We ran DFT-r2SCAN on Au2CaSi (120) (P21/c) and found that its surface energy per unit area is 0.75 J/m2.

We ran DFT-r2SCAN on CdHg2Se3 (Cc) and found that its calculated density is 7.10 g/cc, its energy above the convex hull of competing phases is 8 meV atom⁻¹ and its cohesive energy (E_coh) is 2.02 eV/atom.

We ran r2SCAN+rVV10 on Co3O2F4 (P21/c) and found that its cell volume per atom is 10.5 Å³ per atom.

When Pd4Sb3Te5 (R3) is calculated with r2SCAN+rVV10, the calculated band gap is 0.00 eV.

We ran r2SCAN+rVV10 on PbSn(BO3)2 (R-3) and found that its ΔEf is -2.19 eV/atom.

When BiSnZnSb (10-11) (R3m) is calculated with RPBE, the surface energy per unit area is 0.28 J/m2.

We ran r2SCAN+U on Ti2Fe3Li5O10 (P1) and found that its calculated density is 4.12 g/cc and its energy above the convex hull of competing phases is 23 meV atom⁻¹.

We ran DFT-r2SCAN on Sn2Hf5 (Cmcm) and found that its compression modulus is 112 GPa.

We ran r2SCAN+rVV10 on ReSb7As24Te48 (Cm) and found that its ΔEf is 0.00 eV/atom.

We ran DFT-HSE06 on Ca5Al6O14 (Cmc21) and found that its calculated Eg^dir is 6.00 eV.

Measurements on MnAl3 (phase not stated) find a formation enthalpy of -15.3 kcal/mol (298 K). We ran DFT-r2SCAN on MnAl3 (P-1) (no spin) and found that its ΔEf is -0.05 eV/atom.

When Ag4Cu3 (107) (I4/mmm) is calculated with DFT-r2SCAN, the surface energy per unit area is 1.14 J/m2.

When Sn8Be8SbAs12P3 (201) (C2) is calculated with DFT-r2SCAN, the surface energy per unit area is 0.86 J/m2.

When zirconium monosulfide (001) (P4/nmm) (slab: large) is calculated with the study of adsorption in HSE06 (starting from r2SCAN's structures), the H adsorption energy (HSE06) is 0.14 eV.

We ran DFT-r2SCAN on Zn7La8LiC8 (Cm) and found that its calculated density is 5.63 g/cc, its energy above the convex hull of competing phases is 37 meV atom⁻¹, its cohesive energy (E_coh) is 4.65 eV/atom and its Fermi-level density of states is 0.75 per eV per atom.

When Pd5Co3 (Cmmm) is calculated with r2SCAN+rVV10, the cell volume per atom is 13.5 Å³ per atom.

When the (010) surface of ScRh3Ga2 (Cmmm) is calculated with RPBE (remark: on (010)), the Ea(O2(g) dissociative adsorption, RPBE) is 0.00 eV.

When YAg3Te3 (R-3) is calculated with DFT-HSE06, the calculated band gap is 1.78 eV.

When Co2UEr2 (C2/c) is calculated with DFT-r2SCAN, the calculated density is 11.36 g/cc, the energy above the convex hull of competing phases is 4 meV atom⁻¹ and the Fermi-level density of states is 0.93 per eV per atom.

When IrBa4O6 (R-3c) is calculated with r2SCAN+rVV10, the compression modulus is 93 GPa.

We ran DFT-r2SCAN on SnPb3Te4 (P4/mmm) and found that its calculated density is 7.57 g/cc, its energy above the convex hull of competing phases is 5 meV atom⁻¹ and its cohesive energy (E_coh) is 3.04 eV/atom.

We ran DFT-r2SCAN on a neutral O vacancy in LaPd3O4 (Pm-3n) (O-rich) and found that its ΔEf is 2.75 eV.

We ran DFT-HSE06 on Ta2Ba2O7 (Cmcm) and found that its calculated Eg^dir is 4.39 eV and its calculated Eg (with SOC) is 4.31 eV.

When Ti3Ge (110) (P42/n) is calculated with the study of adsorption in HSE06+D4 (starting from r2SCAN's structures), the E_ads(H) from HSE06+D4 is -1.16 eV, the E_ads(N) from HSE06+D4 is -2.32 eV and the E_ads(H) − E_ads(N) (HSE06+D4) is 1.16 eV.

When WSm2Ba3O9 (Immm) is calculated with DFT-r2SCAN, the ΔEf is -3.15 eV/atom.

When v_Zn[0] in Zn3AuTh2 (Fmmm) (Zn-rich) is calculated with DFT-r2SCAN, the ΔEf is 1.27 eV.

We ran r2SCAN with independent particles and HSE06's gap, where absorption reaches 1 per μm on Lu2MoO6 (C2/c) (gap: HSE06, wavelength: 589, thickness: 500) (remark: 0.59 eV above the gap) and found that its photon energy at which the absorption coefficient reaches 1 μm⁻¹ is 3.78 eV.

When TcZr2 (001) (Cmcm) is calculated with DFT-r2SCAN, the surface energy per unit area is 1.93 J/m2.

We ran DFT-r2SCAN on v_O[0] in BaNa4Ge2Si10B2O30 (P-1) and found that its M_tot(with vacancy) − M_tot(pristine) is 0.00 μ_B.

We ran DFT-r2SCAN on Rh4Ge (Cmmm) (face: (0 1 0)) and found that its γ_(010) for the most stable termination is 1.17 J/m2.

When Mg6VO8 (Fm-3m) is calculated with r2SCAN+U, the ΔEf is -2.92 eV/atom.

We ran DFT-r2SCAN on GaCuGeS3 (P1) (treated as non-magnetic) and found that its calculated density is 3.82 g/cc and its cohesive energy (E_coh) is 3.64 eV/atom.